Compound	Space group	Theory	Remark	Excess enthalpy over a mechanical mixture of Cm Sc2In2Ga3N7 and Cm Sc2In2Al3N7 [meV atom⁻¹]
monoclinic Ga2AlIn2Sc2N7	Cm, No. 8	TPSS	doubtful: it includes the strain energy of another functional's geometry	1.273